{"formula": "SnAgIn", "sg": "P4/nmm, no. 129", "xc": "WC", "remark": "doubtful: it includes the strain energy of another functional's geometry", "formation energy [eV/atom]": 0.01}
{"formula": "Ni2AgSn", "sg": "Cmcm", "xc": "rSCAN", "remark": "doubtful: it includes the strain energy of another functional's geometry", "formation energy [eV/atom]": -0.01}
{"formula": "NaInGa2S4", "sg": "I4/m", "xc": "LDA", "formation energy [eV/atom]": -0.79}
{"formula": "Y3TaN4", "sg": "Cmmm, no. 65", "xc": "HSE06", "remark": "doubtful: it includes the strain energy of another functional's geometry", "formation energy [eV/atom]": -1.63}